Computed values

- SrHfN2 (P4/nmm), start: r²SCAN, carriers: holes: G0W0 from r2SCAN single-shot GW effective mass of holes in the lightest direction 0.45 m0, one-shot GW effective mass of holes in the heaviest direction 8.34 m0, assured hole DOS mass mdh from single-shot GW 0.89 m0, G0W0 Fermi surface complexity factor for holes 1.6, assured G₀W₀ valence-band complexity factor 1.6